Simulation summary

Within LDA, a (110)-oriented surface of Mn-Fe-Ni compound MnFeNi2 (#47) (4.0 Å thick) (remark: not the ground state) is found to have a net spin moment of 1.9 μ_B/atom.

Within MACE-MPA-0 (machine-learned potential), Bi2OSe2 (#129) is found to have a formation energy per atom of -0.7 eV per atom.

In the lab, PtAl2 (Fm-3m) shows a = 5.922 Å (cubic) and a density of 7.963 g/cm³ (X-ray). Within PBEsol, fluorite-type platinum dialuminide (#225) is found to have a lattice parameter a of 5.894 angstrom, a mass density of 8.079 g/cm3, an avg. NN distance rNN of 2.552 angstrom and an avg. distance from Al to its 4 NNs of 2.552 angstrom.

The (110) surface of thortveitite-type Mg2As2O7 (C2/m) (5.1 Å film) was studied in PBEsol, where its surface energy per unit area equals 0.7 J/m^2.

MnP-type cobalt monoarsenide was studied in PBE, where its net spin moment equals 0.1 μ_B/atom.

A B_N center (site 2 of 3) in Hf3CN2 (#10) (1 in every 8 substituted) was studied in SevenNet-0 (machine-learned potential), where its substitution energy E_sub equals 2.4 eV.

Within PBE+D3(BJ), a Te_I center in antimony sulphoiodide (SbSI) (#62) (x_Te = 25%) is found to have a lattice parameter a of 8.416 angstrom, a unit-cell parameter b of 3.960 angstrom, a unit-cell edge length c of 10.09 angstrom, an average distance from the impurity site to the 2 nearest atoms of 2.970 angstrom and a relative variation of the volume per atom of -2.726 %.

Within RPBE, a (100)-oriented surface of hafnium silicon telluride (HfSiTe) (#129) (9.1 Å thick) (remark: doubtful: it includes the strain energy of another functional's geometry) is found to have a surface energy per unit area of 1.3 J/m^2.

Experiment gives Ag (Fm-3m) a bulk modulus of 100 GPa (approximate value). 3C-metallic silver was studied in WC, where its bulk modulus B equals 122 GPa.

A (100)-oriented surface of ZrFePdSi2 (zirconium iron palladium silicide) (#119) (3.9 Å thick) was studied in PBE+rVV10L (remark: doubtful), where its work function equals 4.6 eV.

HgZnS2 (mercury zinc sulfide) (#186) was studied in PBEsol, where its volume equals 22 Å^3/atom.

The (11-20) surface of CoAg (P-6m2) (8.1 Å film) was studied in PBE, where its net spin moment equals 0.8 μ_B/atom.

A (110)-oriented surface of SnSi2 (tin silicide) (#139) (11.8 Å thick) was studied in PBEsol, where its work function equals 4.2 eV.

Within MACE-MPA-0 (machine-learned potential), Ni12Al2BiSb (nickel aluminum bismuth antimonide) (#42) is found to have a bulk modulus B of 164 GPa.

A Ge_Sb center (site 5 of 5) in BiSb5Te6 (#156) (x_Ge = 6.67%) was studied in PBE+D3(BJ) (remark: doubtful: the moment doesn't fit the electron count, so bands are partly filled on this k-mesh), where its total magnetization of the cell equals 0.770 Bohr magnetons and its largest local spin magnetic moment μ_spin equals 0.056 Bohr magnetons.

Within PBEsol, SrCaMg2O8 (strontium calcium magnesium oxide) (#2) is found to have a bulk modulus B of 109 GPa.